Computed values

Task: estimate the PBEsol result for orthorhombic La$_2$NiLiGe$_4$ [Amm2] (on the lattice of La2NiCuGe4).
Answer: density of states within about 0.2 eV of the Fermi energy 0.338 states/eV per atom

Q: What does r2SCAN give for orthorhombic Ti$_3$NbMn$_4$ [Pmmm] (+6.75% shear strain between [010] and [100])?
A: The average distance from each atom to its closest neighbor is 2.506 Å, the min. Mn–1NN distance is 2.506 Å and the longest Mn bond length in the first coordination shell is 2.671 Å.

Task: estimate the r2SCAN+rVV10 result for hcp Ar [P6$_3$/mmc] (at 4 GPa).
Answer: m$_e$* 0.47 m_0
When Ar (solid, Fm-3m) at ambient pressure is measured, the electron mass is 0.5 m_e (from Wannier series of Xe impurity, impurity exciton spectra).

Task: estimate the r2SCAN+rVV10 result for monoclinic GeInSbTe$_4$ [Cm].
Answer: mass per unit volume 6.311 g/cc, average distance from each atom to its closest neighbor 2.919 Å, cell length a 28.25 Å, b-axis lattice constant 4.206 Å, lattice constant c 7.289 Å and lattice angle β of the conventional cell 95.16 °
Experimentally, GeInSbTe4 (trigonal) has a density of 6.4722 g/cm³ (X-ray density from lattice parameters).

Q: What does HSE06 give for tetragonal Gd$_3$O$_2$F$_4$ [I4/mmm]?
A: The calculated energy gap is 0.00 eV.

Task: estimate the HSE12 result for orthorhombic Y$_2$S$_3$ [Fddd] (+2% biaxial strain in the (001) plane).
Answer: calculated minimum direct band gap 3.146 eV
When unstrained Y2S3 (monoclinic, P21/m) is measured, the band gap is 2.58 eV.

Task: estimate the r2SCAN+rVV10 result for rhombohedral Ga$_4$AlPN$_6$ [R3] (on the lattice of Ga4AlBN6).
Answer: m$_e$* 0.80 m_0

Task: estimate the PBEsol result for triclinic BaSrH$_2$Br$_4$ [P1] (P1 order with 67% unlike pairs).
Answer: E$_f$ -1.75 eV/atom